First-principles data

crystal & space group & theory & calculated spin-orbit-corrected G0W0 minimum direct gap [eV] & calculated minimum direct gap minus fundamental gap from G0W0 with spin-orbit coupling [eV] \\
\hline
La$_2$O$_2$Te & I4/mmm & G0W0 from r2SCAN (with r2SCAN's spin-orbit coupling added) & 3.66 & 0.50 \\